crystal, space group, case, theory, specific surface energy [J m⁻²], measured
B2 C2 Mo3 Zr1, Amm2, (111) slab, r2SCAN, 2.0, -
La1 Ni1 O6 Ru1 Sr1, Pc, (111) slab, r2SCAN, 1.4, -
C, Fd-3m, (331) slab, r²SCAN+rVV10, 5.6, "C (diamond, Fd-3m): surface energy = 5 J/m² (freshly cleaved, rounded value)"
Be1 Ge2 N4 Zn1, Pc, (010) slab, r2SCAN, 2.0, -
corundum-type Ti2O3, R-3c, (11-23) slab, r2SCAN, 1.6, -
BiInO2, R-3m, (01-12) surface, r²SCAN+rVV10, 0.8, -
Co1 Fe2, I4/mmm, (102) slab, r2SCAN, 2.8, -
Ga1 Ni3 Sc3, Cmcm, "(001) slab, no spin", r2SCAN, 1.6, -